K₂LiAgPbO₄ (Cm) by DFT (r2SCAN) => average Ag-site bond length (4 nearest neighbors) 2.330 Å